Computed values

At the DFT-PBEsol level, MoNb2O8 (Cmm2, no. 35) (+1% biaxial strain in the (001) plane) shows a hole conductivity effective mass (directional harmonic mean) of 2.465 m_e and a mean biaxial stress (tension positive) of 4.771 GPa.

At the r²SCAN+D3(BJ) level, C26H26Br2N2Te3 (P-1, no. 2) (remark: doubtful) shows a hole conductivity effective mass (directional harmonic mean) of 2.632 m_e.

At the DFT-PBEsol level, Ca5BaO6 (C2/m, no. 12) (on the lattice of BaSr5O6) (remark: doubtful) shows a hole conductivity effective mass (directional harmonic mean) of 0.911 m_e.

According to DFT-PBEsol, Sc4SrCaO8 (P-31m, no. 162) (remark: doubtful) has a hole conductivity effective mass (directional harmonic mean) of 2.664 m_e.

According to MS-PBEl, Nb2SrBa3O9 (P-3m1, no. 164) (+2.4% uniaxial strain along [11-20]) has a hole conductivity effective mass (directional harmonic mean) of 1.855 m_e.

According to WC, K3BSb2 (C2/c, no. 15) has a hole conductivity effective mass (directional harmonic mean) of 0.661 m_e.

According to PBEsol+D3, C12H16CdN2O8 (C2/m, no. 12) (remark: doubtful) has a hole conductivity effective mass (directional harmonic mean) of 4.707 m_e.

At the GLLB-SC level, anti-Ruddlesden–Popper Bi2Ca4O (+3.6% shear strain between [001] and [100]) shows a hole conductivity effective mass (directional harmonic mean) of 0.251 m_e.

At the DFT (r2SCAN) level, Cu4CaSrO4 (I-4m2, no. 119) shows a hole conductivity effective mass (directional harmonic mean) of 0.717 m_e.

According to GLLB-SC, CdBa2As2 (Ibam, no. 72) (remark: doubtful) has a hole conductivity effective mass (directional harmonic mean) of 0.457 m_e.

At the DFT (LDA) level, C6H9N5Pd (P-1, no. 2) (remark: doubtful) shows a hole conductivity effective mass (directional harmonic mean) of 3.951 m_e.

According to TASK, CdPb2I6 (P-31m, no. 162) has a hole conductivity effective mass (directional harmonic mean) of 0.775 m_e.

At the r²SCAN+rVV10 level, C3H5Br5NNb (Pna2_1, no. 33) (remark: doubtful) shows a hole conductivity effective mass (directional harmonic mean) of 4.438 m_e.

According to DFT-PBEsol, coesite (silicon dioxide) (+1% biaxial strain in the (100) plane) has a hole conductivity effective mass (directional harmonic mean) of 4.639 m_e, a median optical transition energy of 12.79 eV, a strain energy E_s of 1.116 meV/atom and a mean biaxial stress (tension positive) of 1.908 GPa.

At the BEEF-vdW level, ZnGeF6 (zinc hexafluorogermanate) (P-31c, no. 163) (remark: doubtful) shows a hole conductivity effective mass (directional harmonic mean) of 4.492 m_e.

At the TASK level, AlAg2NaF6 (Fm-3m, no. 225) (at 1.5 GPa) (remark: doubtful) shows a hole conductivity effective mass (directional harmonic mean) of 2.774 m_e.